Within PET-MAD-S 1.6 (machine-learned potential), neutral V_Fr in Fr2HgF6 (space group Fm-3m) (36-atom cell, from the pure elements) is found to have an E_f of 7.60 eV.